Computed values

| crystal | space group | theory | result |
|---|---|---|---|
| BaRh3Cu2 | #191 | r2SCAN | mean Bader atomic volume of barium 22.3 Å^3; mean Bader atomic volume of rhodium 18.7 Å^3; mean Bader atomic volume of copper 12.9 Å^3 |
| NaMgNpBr6 | #163 | r2SCAN+U | mean Bader atomic volume of sodium 10.4 Å^3; mean Bader atomic volume of magnesium 6.0 Å^3; mean Bader atomic volume of neptunium 22.4 Å^3; mean Bader atomic volume of bromine 41.1 Å^3 |